Computed values

Calculations on InVO4 (I41/a) (on the lattice of ScVO4) with DD-RSH-CAM yield a theoretical smallest direct gap of 4.257 eV. With DFT-r2SCAN, we obtain for monoclinic MgPb3S4 (C2/m, monoclinic) a volume of 24.5 Å³/atom. Calculations on CrFe5Si2 (I4/mmm) with DFT-PBEsol (remark: doubtful) yield a bulk modulus of 247 GPa. Experiment gives unstrained GaN (wurtzite, P63mc) a density of 6.1 g/cm³ (300 K). With DFT-HSE06, we obtain for NaCl-type gallium mononitride (-0.75% biaxial strain in the (110) plane) a density of 7.545 g/cm³, a mean distance to the nearest neighbour of 2.089 Å, a shortest distance from Ga to its first shell of neighbours of 2.089 Å, a longest distance from Ga to its first shell of neighbours of 2.100 Å and a strain normal to the (110) plane of 0.349 %. With DFT-HSE06, we obtain for trigonal AcMnTeO6 (P312, trigonal) a magnetic moment of 0.44 μB/atom. With BEEF-vdW, we obtain for AuSnBi (R-3m) a volume of 30.8 Å³/atom. With DFT-PBEsol, we obtain for La2NiVO6 (R-3) (at 1.5 GPa) a magnetic moment of 0.10 μB/atom. Calculations on monoclinic Li2CdPbO4 (P2/m, monoclinic) with MACE-MPA-0 (machine-learned potential) yield a lowest optical phonon at the zone centre (negative if imaginary) of -108.7 cm⁻¹.